DFT results

Within DFT-r2SCAN, Ta_Al at the Σ5 (310)[001] STGB in L1₂ Al3Sc (one solute atom per 1.06 nm²) (remark: not checked against measurements) is found to have an E_seg at the most stable segregation site, relative to a substitutional site in bulk Al3Sc (negative if bound) of -1.51 eV.